crystal; system; method; remark; result
monoclinic (P21/c) ZrO2; clamped to the polar phase's (001) plane at 0% biaxial strain, in its own lowest orientation; HSE06 on r²SCAN+rVV10 geometries; not checked against measurements; energy above the polar Pca2_1 film -52.7 meV per formula unit
wz-CoO(0001) with 5.7 bridging OH nm⁻², as a model of the native oxide on cobalt; butylphosphonic acid adsorbed, 1.40 nm² supercell, gas pressure 10 Pa; transition-state theory on HSE06-D3(BJ)//r²SCAN+rVV10; not checked against measurements; log10 θ_mol,eq (fractional, non-reactive) at 250 °C 0.0
shorted metal-ferroelectric-metal structure of Pca2_1 HfO2(001) with N-terminated NbN(111) as top and bottom electrodes; 8 cation planes thick, rock-salt NbN strained to fit the film, abrupt single-domain model, polarization counted from cubic fluorite, at the interface that the polarization points toward; r²SCAN+rVV10; "not checked against measurements; an electrode reconstructed; the film reconstructed here"; "N_contacts/A for Hf(film)–Nb(electrode) 19.1 per nm²; d_min(Hf_film–Nb_electrode) 3.06 Å; mean interfacial bond length between film Hf and electrode Nb 3.48 Å"
gas-phase reaction TeEt2 → TeEt + Et; -; ωB97M-V//PBE0-D3(BJ); -; "BDE at 298 K 210.4 kJ/mol; Gibbs free energy change of the reaction at 298 K and 1 bar 154 kJ/mol; Gibbs free energy change of the reaction at 500 K and 1 bar 115 kJ/mol; Gibbs free energy change of the reaction at 700 K and 1 bar 76 kJ/mol"